DFT results

crystal; symmetry; system; theory; remark; result
gas-phase electron-impact dissociative ionization e + InHI → InI⁺ + H + 2e; -; -; PBE0-D3(BJ)//ωB97X-D3(BJ); not checked against measurements; thermochemical threshold energy at 0 K 9.57 eV
substitutional Cl at a lattice site 0.7 Å below the stepped Rh(211) surface; -; structural relaxation displaces chlorine from the site; BEEF-vdW on rescaled rev-vdW-DF2 geometries; "the same calculation in rev-vdW-DF2 missed its lab check on pure metals; metastable, as the impurity lies lower away from the site"; "substitution energy (Cl taken from gaseous HCl minus ½ H2, Rh returned to solid Rh) 0.06 eV; segregation energy (from the like site 4.5 Å deep, negative if this site is favored) -3.47 eV"
α-cristobalite SiO2(101) with 4.9 single silanols per nm²; -; "O atom (in H3O3Si; bonded to H and O; accepting an H bond from O, donating an H bond to O) of the adsorbed product of the step O-SiH3* + O3 → O-SiH2(OOOH)* (earlier: SiH3(NiPr2) binds at O-H and loses NiPr2 as HNiPr2), coverage 0.61 per nm²"; r2SCAN+rVV10; the product may have lower forms; "bond length O-H 0.98 Å; bond length O-O 1.42 Å; hydrogen-bond length from H to its acceptor (accepted from O) 1.90 Å; hydrogen-bond length from H to its acceptor (donated to O) 1.87 Å; height above the adsorbate-free surface's top heavy atom 1.4 Å"
H-passivated Si(001)-2×1, except at the reaction site, with a single C atom in the closest non-bonded top-layer site of the same type; -; reaction Ge2H6(g) → GeH3* + GeH3* (dissociative adsorption) at the two atoms of one dimer (bare Si and bare Si), 2.36 nm² surface cell; rev-vdW-DF2//r2SCAN+rVV10; "not checked against measurements; other bonds change too; the product isn't quite the equation's"; reaction energy (from the separated reactants to the product) -1.39 eV
H_i in a-In-Zn-O (In:Zn = 1:3); -; realization no. 1 of the 153-atom cell; HSE06; "a learned potential made the glass; the activation energy is too high, to judge by measurements"; long-range migration barrier from the deepest site (charge +1) 1.22 eV
intermediate formed en route to MoH(O)(BH₂O)Cl₂ in the gas-phase addition reaction between MoO₂Cl₂ and BH₃; -; singlet, with both the reactant and the product bonds; ωB97X-D3(BJ); -; "entropy at 298 K and 1 bar relative to the separated reactants -145.6 J/(mol K); Mo-B distance (additional bond between the two reactants) 2.39 Å; Mo-B Mayer bond order (additional bond between the two reactants) 0.28; total Hirshfeld charge on the first reactant's atoms 0.09 e"
gaseous HN3; -; name: hydrazoic acid; B2GP-PLYP-D3(BJ)//ωB97X-D3(BJ); "not checked against measurements; the ion is at best metastable"; anion vertical detachment energy 1.10 eV
rupture of the Si–N linkage of Si(NH₂)₂(OH)-NHSiH₃, a molecular model of silicon nitride, by HF together with HCl in aqueous medium; -; reactants plus 3 explicit H2O, preformed etchant complex conc. 1 M, associative mechanism, alt. to lowest path found; r2SCAN-D4/SMD//B3LYP-D4; "this method missed its lab check; the vibrations don't confirm a saddle; ωB97M-V's Si-N barriers are far below those from measured etch rates"; Gibbs energy barrier at 25 °C (largest rise from the reactants or any minimum reached first) 33.9 kJ/mol
an adlayer of CH3CH(CH2)CH3 on Al/Ni-terminated NiAl(110); -; 0.94 nm² cell; rev-vdW-DF2; "not checked against measurements; the surface itself rearranges; at best metastable in rev-vdW-DF2; a forced packing, past saturation"; mean formation energy per adsorbate (7.5 per nm², against CH4(g) and H2(g)) 4.58 eV
gas-phase abstraction pathway from HfF₄ + H to HfF₃ + HF; -; -; ωB97X-D3(BJ); -; "Hf-F distance (reacting bond in the first reactant) 1.90 Å; Hf-F Mayer bond order (reacting bond in the first reactant) 0.98; Hirshfeld charge on the Hf in the first reactant 1.07 e"
polycrystalline aluminum (fcc) interconnect line with a 1 nm insulating liner; -; trench twice as deep as wide, 295 K, diffuse walls, grain length a third of the conductor's width; PBEsol + a Boltzmann-Landauer line model; "not checked against measurements; some of the line model's inputs missed their lab checks"; resistance per length (12 nm wide trench) 697 Ω/μm
gaseous BHBr; -; name: bromohydridoboron; binary-encounter-Bethe (BEB) theory on Hartree-Fock orbitals with an ωB97M-V threshold; not checked against measurements; "total electron-impact ionization cross section at 70 eV 6.38 Å²; total electron-impact ionization cross section at 100 eV 5.97 Å²; total electron-impact ionization cross section at 200 eV 4.46 Å²; total electron-impact ionization cross section at 500 eV 2.50 Å²; total electron-impact ionization cross section at 1000 eV 1.48 Å²"
gaseous RuMe3⁻; -; singlet, anion of: trimethylruthenium; B2GP-PLYP-D3(BJ)//ωB97X-D3(BJ); -; electronic energy of the triplet relative to the singlet 0.59 eV
diamond-cubic Ge; Fd-3m; Rh on Ge's site, net spin 0 μB at charge +1 and 1 μB at charge 0; DD-r2SCAN + one-dimensional multiphonon theory with HSE06 coupling; "the carrier changes its orbital on the way; from an extrapolated curve; other routes probably dominate; such values missed their lab check badly, and real capture can be far faster"; direct multiphonon capture cross-section at 300 K (electron capture at charge +1) 5.6e-19 cm²
2H-MoS2; P63/mmc; F on S's site; DD-RSH-CAM; this method missed its lab check on levels; "zero phonon line (electron capture at charge +1) 0.98 eV; relaxation energy (electron capture at charge +1) 0.35 eV; mean phonon energy (electron capture at charge +1) 22 meV; lower bound on the Huang Rhys factor (electron capture at charge +1) 16.1; classical barrier to nonradiative capture (electron capture at charge +1) 0.27 eV; emission peak if radiative (electron capture at charge +1) 0.62 eV"
Si(CH₃)₃(N(C(CH₃)(NCH₃))(CH₃))(ads) on ruthenium (0001); -; -; rev-vdW-DF2; -; "zero-point energy change on adsorption -0.02 eV; net Bader charge on the adsorbate -0.43 e; work function change on adsorption (one adsorbate per 1.59 nm²) -1.13 eV; highest harmonic wavenumber of the adsorbate 3037 cm-1"
otherwise uncovered silicon (001) surface with 2×1 periodicity; -; "reaction CH2CH(CH3)2* → H* + CH2C(CH3)2(g) (β-hydride elimination; the group's β H atom goes to a surface Si atom that is two bonds from its site) at the two atoms of one dimer (Si-CH2CH(CH3)2 and Si-H), 2.36 nm² surface cell"; transition-state theory on rev-vdW-DF2//r2SCAN+rVV10; "not checked against measurements; a state with two lone dangling bonds may have a lower, spin-polarized form; the products lie above the transition state"; "log10 of the rate constant of crossing the barrier in s⁻¹ (400 °C) 5.0; log10 of the rate constant of crossing the barrier in s⁻¹ (600 °C) 6.9; log10 of the rate constant of crossing the barrier in s⁻¹ (800 °C) 8.2; log10 of the rate constant of crossing the barrier in s⁻¹ (1000 °C) 9.0"
NH₂/NH-terminated β-Si₃N₄(0001) with 6.0 NH₂ nm⁻² and 6.0 NH nm⁻²; -; intact adsorbed HfBr4, areal coverage of 0.67 per square nanometer; r2SCAN on r2SCAN+rVV10 geometries; -; shift of the vacuum level by the adsorbate (relative to the adsorbate-free surface) 1.43 eV
AlSb; F-43m; interstitial Cl, with the pure elements as reservoirs; r2SCAN+rVV10 with HSE06 band edges; "a lower state may be missing; not checked against measurements"; "formation energy with Fermi level in mid gap 0.05 eV; most stable charge with Fermi level in mid gap -1 e"
substitution step from [TeOF₄(OH)]⁻ to [TeOF₅]⁻ in water (HF consumed, H₂O released); -; -; r2SCAN-D4/SMD//B3LYP-D4 with no outer waters; not checked against measurements, and ωB97M-V/SMD's mean absolute error on binding constants is 8.1 log units; log10 of the equilibrium constant at 25 °C 1.8
the reaction CH3CH2CH2CH2* → CH3CH2CH2CH* + H* on Co(0001); -; -; harmonic transition-state theory on RPBE//rev-vdW-DF2; -; "log10 of the forward rate constant in s⁻¹ (200 °C) 8.5; log10 of the forward rate constant in s⁻¹ (300 °C) 9.3; log10 of the forward rate constant in s⁻¹ (400 °C) 10.0; log10 of the backward rate constant in s⁻¹ (300 °C, per site at unit coverages) 7.4"
polar orthorhombic (Pca21) HfO2 with Ti on 12.5% of the cation sites; -; (001) film at -2% biaxial strain, one quasi-random Hf28Ti4O64 cell; r2SCAN+rVV10; -; "effective coordination number of Ti 6.4; mean bond length of Ti 2.019 Å; effective coordination number of Hf 6.8; mean bond length of Hf 2.111 Å; effective coordination number of O 3.4; mean bond length of O 2.095 Å"
Te-site Ge in free-standing 2H-MoTe₂ single layer; -; -; r2SCAN+rVV10; such values missed their lab check; "transition level above valence band (0/-1) 1.02 eV; transition level below conduction band (0/-1) 0.15 eV; transition level relative to the vacuum level (0/-1) -4.05 eV; transition level above valence band (-1/-2) 1.67 eV; transition level below conduction band (-1/-2) -0.50 eV; transition level relative to the vacuum level (-1/-2) -3.41 eV"
V_O in a-In-Zn-O (In:Zn = 1:2); -; realization no. 5 of the 156-atom cell; DD-PBE0 + transition-state theory with r2SCAN prefactors; "a learned potential made the glass; not checked against measurements; the highest saddle's energy is only estimated"; "log10 of the defect's diffusivity in cm²/s (at 100 °C, Fermi level at the conduction band minimum, with trapping at charge 0) -18.1; log10 of the defect's diffusivity in cm²/s (at 200 °C, Fermi level at the conduction band minimum, with trapping at charge 0) -14.4; log10 of the defect's diffusivity in cm²/s (at 300 °C, Fermi level at the conduction band minimum, with trapping at charge 0) -12.0; log10 of the defect's diffusivity in cm²/s (at 400 °C, Fermi level at the conduction band minimum, with trapping at charge 0) -10.3"